DFT results

Q: What does HSE06 on r²SCAN geometries give for a Zn atom (neighbours O at 1.91, 2.01, 2.02 and 2.12 Å; H at 1.79 Å; nearest metal In at 3.04 Å; 1.79 Å from the defect) at interstitial H (charge 0; as H on metal; nearest metals Zn at 1.8 Å, Zn at 1.8 Å, Zn at 3.4 Å, Zn at 3.4 Å and Ga at 3.5 Å) in amorphous InGaZnO4 with a low mass density of 5.53 g cm⁻³ (remark: a learned potential made the glass; this form is never the stable one in HSE06)?
A: The net s spin on the atom (in its PAW sphere) is -0.010 electrons, the net p spin on the atom (in its PAW sphere) is 0.009 electrons and the net d spin on the atom (in its PAW sphere) is 0.058 electrons.